Fe4CoAl2 (R-3m), (11-20) face by r²SCAN → H adsorption energy (r2SCAN) -0.79 eV, DFT-r2SCAN NH2 adsorption energy -0.78 eV, ΔE(H*) − ΔE(NH2*) computed with r2SCAN -0.01 eV
CrICl2 (C2/m) by r2SCAN+U+rVV10 → maximum magnetic moment on an individual atom 2.83 Bohr magnetons, magnetisation μ0M 0.00 T, energy of the lowest non-ferromagnetic order relative to the ferromagnetic state -1 meV per magnetic atom
YMnSi (P4/nmm) by r²SCAN → cell volume per atom 19.3 Å3/atom
Hf3BeN (Cmcm) by r²SCAN → incompressibility 159 GPa
Ge5Se6 (C2/m), (100) surface by r²SCAN → electron work function 5.14 eV
MgAg7 (Fm-3m) by r²SCAN → net magnetic moment μ 0.00 μB/atom
K3ReN3 (P21/c), H in an interstitial position by r2SCAN, against HSE06's band edges → donor ionization energy ΔED from the conduction band edge 1.49 eV, trap depth of the deepest defect level, relative to the nearest band edge 1.25 eV, acceptor ionisation energy (EA − EV) 1.25 eV
V5SiC2 (I4/mcm) by DFT-LDA → incompressibility 273 GPa